First-principles data

r2SCAN on r2SCAN+rVV10 geometries run on bare (110)-oriented molybdenum surface, intact adsorbed SiMe3(NEt2), coverage 0.89 per nm² finished: work function of the adsorbate-covered surface = 3.22 eV
LAK on r2SCAN geometries run on amorphous InGaZnO4 (cooled at 270 K/ps), Zn atom (bonded to 4 O; 3.15 Å from the defect) at interstitial H (charge +1; as a hydroxyl; nearest metals In at 2.7 Å, Zn at 2.8 Å, In at 2.8 Å, In at 3.1 Å and In at 3.1 Å) (remark: such values missed their lab check; a learned potential made the glass; includes a lasting rearrangement of the glass) finished: ⁶⁷Zn quadrupolar coupling constant C_Q = 16.9 MHz
HSE06 run on O_Se defect in freestanding single-layer 2H-WSe2 at +2% biaxial strain (remark: a lower bound, as the guest's own compounds aren't counted; not checked against measurements) finished: E_form of the neutral defect, W-rich, O reference: O2 gas = -1.99 eV, E_form of the neutral defect, Se-rich, O reference: O2 gas = -1.03 eV
CCSD(T)//ωB97X-D3(BJ) run on gas-phase DEA reaction HfH2Cl2 + e⁻ → HfH2Cl + Cl⁻ (remark: not checked against measurements) finished: thermochemical threshold Eth(0 K) = 1.99 eV
r2SCAN+rVV10 run on wurtzite GaN with Ca on 8.33% of the cation sites and Hf on 8.33% of the cation sites, (0001) film at -2% biaxial strain, one quasi-random Ga40Ca4Hf4N48 cell, single domain (remark: not checked against measurements) finished: C11 = 322 GPa, C12 = 156 GPa, C13 = 118 GPa, C33 = 338 GPa, C44 = 72 GPa
r2SCAN run on excess nitrogen atom in a-Ti42Si8N50, mean over cells, at the most stable site (remark: a most stable site has a host atom moved to another place, and a lower one may have been missed; a learned potential made the glass) finished: distance from N to the nearest host atom = 1.85 Å, coordination number of N = 4.7
r2SCAN + transition-state theory with r2SCAN vibrations run on Zr4Al3 [P6/mmm], Al vacancy (remark: this method missed its lab check on diffusion in compounds) finished: log10 D_defect (cm²/s) at 300 °C, in-plane (⊥ c) = -12.4
PBE0-D3(BJ)//ωB97X-D3(BJ) run on gaseous ZnH(NiPr2), name: (diisopropylamido)hydridozinc (remark: not checked against measurements) finished: IE_v = 7.28 eV, adiabatic ionisation energy = 7.06 eV
rev-vdW-DF2//r2SCAN+rVV10 run on Cl-covered Si(001)-2×1, reaction SiH4(g) + Cl* → H* + SiH3Cl(g) (exchange with a surface group; the two bonds swap partners) at a surface Ge atom next to Si, 2.36 nm² cell (remark: not checked against measurements; other bonds change too) finished: activation energy with respect to the adsorbed reactant = 1.27 eV, ETS relative to separated reactants = 1.14 eV, activation energy of the reverse reaction starting from the adsorbed products = 1.21 eV
LAK ΔSCF on r2SCAN geometries run on amorphous In-Zn oxide (In:Zn = 1:5), O atom (of a hydroxyl; neighbours Zn at 1.97 Å (which has 5 O), Zn at 2.03 Å (5 O), Zn at 2.10 Å (5 O); H at 0.969 Å; 0.97 Å from the defect) at interstitial H (charge +1; as a hydroxyl; nearest metals Zn at 2.4 Å, Zn at 2.5 Å, Zn at 2.6 Å, Zn at 2.6 Å and Zn at 2.7 Å) (remark: a learned potential made the glass; includes a lasting rearrangement of the glass; without the cell's charged background, about 0.2 eV higher per unit of positive charge) finished: O 1s core-level binding energy shift relative to the O average in the defect-free film = 1.44 eV
LAK on r2SCAN geometries run on amorphous In-Ga-O with In:Ga = 1:1, Ga atom (neighbours O at 1.84, 1.95, 1.97, 1.98 and 2.02 Å; nearest metal Ga at 2.82 Å; 2.48 Å from the defect) at an O vacancy (charge +2; the missing O was bonded to 1 In and 3 Ga; nearest metals In at 2.0 Å, Ga at 2.3 Å, Ga at 2.5 Å, Ga at 2.6 Å and Ga at 2.9 Å) (remark: such values missed their lab check; a learned potential made the glass) finished: ⁷¹Ga quadrupolar coupling constant C_Q = 25.5 MHz, asymmetry ηQ of the quadrupole coupling tensor = 0.68
PBEsol run on titanium disilicide (TiSi2) [Cmcm, orthorhombic], Co incorporated on the Si sublattice (CoSi), the 4c Si site whose nearest neighbor is Si at 2.38 Å finished: m_loc(Co defect), sign relative to the total moment of the cell = 0.86 μB
r2SCAN+rVV10//rev-vdW-DF2 run on the reaction cyclo[CH2CH2CH2CH2CH2]* → cyclo[CH2CH2CH2CH2CH]* + H* on Ni(111) (remark: not checked against measurements) finished: reaction energy with each species adsorbed separately = 0.07 eV
HSE06 run on an O vacancy with added SH near the interface of amorphous HfO2 on amorphous In2O3, 0.6 Å into the amorphous In2O3 from interface 1 (remark: one site in one model; the glass itself may hold the carrier; the passivant doesn't stay bonded at the defect; includes a wider rearrangement of the stack; this method missed its lab check) finished: trap energy ET − EV for the +3/+1 transition, with respect to the a-In2O3 valence band = 1.85 eV
transition-state theory on rev-vdW-DF2//r2SCAN+rVV10 run on hydroxylated m-ZrO2(-111), bridging OH coverage 4.5 nm⁻², reaction O-H* + HfCpCl3 → O-HfCl3* + CpH (HfCpCl3 = trichloro(cyclopentadienyl)hafnium), 1.33 nm² cell, gas at 10 Pa (remark: this method missed its lab check on sticking probabilities; a higher saddle may lie on the way) finished: log10 of the reverse rate constant in s⁻¹ at 250 °C = 9.7, lg of the reactive collision probability at the surface at 250 °C = 0.0
r2SCAN+rVV10 + spin-orbit coupling run on substitutional Mg on the Sn site in freestanding 1T-SnSe2 monolayer (remark: such values missed their lab check) finished: (+2/0) thermodynamic transition level above the valence band edge = -0.17 eV, (+2/0) thermodynamic transition level below the conduction band edge = 1.24 eV, charge-state transition energy E(+2/0) on the absolute vacuum scale = -6.46 eV, (0/−2) thermodynamic transition level above the valence band edge = 1.01 eV, (0/−2) thermodynamic transition level below the conduction band edge = 0.07 eV, charge-state transition energy E(0/-2) on the absolute vacuum scale = -5.29 eV
r2SCAN run on amorphous InGaZnO_x (In/Ga/Zn molar ratio 10/1/1), 12 non-hydroxyl O atoms (those within 4 Å of the defect) at interstitial H (charge -1; as a hydroxyl; nearest metals In at 2.6 Å, In at 2.7 Å, In at 2.7 Å, In at 2.8 Å and In at 2.9 Å) (remark: not checked against measurements; a learned potential made the glass; it may ionize in a larger cell; metals trap two of the electrons, and in HSE06 such forms are almost never as stable as charge +1; without the cell's charged background, about 0.2 eV higher per unit of positive charge) finished: average defect-induced change in the initial-state O 1s binding energy of the same atoms = -0.02 eV
r2SCAN+rVV10 run on N2O on the 2×1 reconstructed Si(100) surface terminated by one Cl per dimer atom, coverage 0.85 per nm², intact (remark: not checked against measurements; at best metastable, as a reacted form is lower in r2SCAN+rVV10) finished: adsorption energy E_ads (negative = exothermic) = -0.15 eV
r2SCAN+rVV10 run on β-phase ZrF4(100) with a single added ZrF4 unit, reaction Zr* + 4 F* + 3 H(Me2amd)(g) → ZrF(Me2amd)3(g) + 3 HF(g) (Me2amd = N,N'-dimethylacetamidinate) at the added Zr atom (originally bonded to 6 F), 1.54 nm² cell (remark: this method missed its lab check on which materials etch) finished: ΔE_rxn per atom removed (overall reaction) = 3.45 eV
r2SCAN-D4/SMD//B3LYP-D4 with 12 explicit outer waters run on aqueous ligand substitution [TeO(OH)5]⁻ + H2O2 → [TeO(HO2)(OH)4]⁻ + H2O, ligand, in any protonation state: peroxide (remark: not checked against measurements, and ωB97M-V/SMD's mean absolute error on binding constants is 1.8 log units) finished: decadic logarithm of Keq at 25 °C = -0.3
RPBE run on P substituting for Ru at the Σ3 (112)[1-10] symmetric tilt grain boundary in CsCl-type RuAl, one solute atom per 0.87 nm² (remark: not checked against measurements) finished: segregation energy at the most stable site, relative to a substitutional site in bulk RuAl (negative = favorable segregation) = -1.00 eV
PBEsol + Boltzmann transport with a constant mean free path run on zirconium telluride Zr5Te4 [I4/m, tetragonal], r2SCAN structure (remark: not checked against measurements) finished: [ρ(B) − ρ(0)]/ρ(0) (orbital, B ⊥ J, mean of three axes, Bλ = 100 T nm) = 2.6 %, [ρ(B) − ρ(0)]/ρ(0) (orbital, B ⊥ J, mean of three axes, Bλ = 1000 T nm) = 70 %, three-axis-averaged longitudinal orbital magnetoresistance at Bλ = 100 T·nm = 1.4 %, three-axis-averaged longitudinal orbital magnetoresistance at Bλ = 1000 T·nm = 34 %
HSE06 run on α-quartz SiO2 [P3221], interstitial Mg (remark: a lower state may be missing; a further charge may be stable; this method missed its lab check) finished: most positive stable charge = 2 e, lower limit of the stable charge states = 0.00 e
RPBE at r2SCAN's lattice run on gallium mononitride (GaN), N-on-Ga antisite (NGa), charge 0, C3v symmetry, local vibrational mode: the 3rd highest of 4 found about its light atoms, 2-fold degenerate, in a phonon gap (remark: its lab check passed, but had no case like this; the structure may be metastable in r2SCAN; further local modes may be missing; may depend on the cell's size and k-points) finished: harmonic wavenumber = 469 cm-1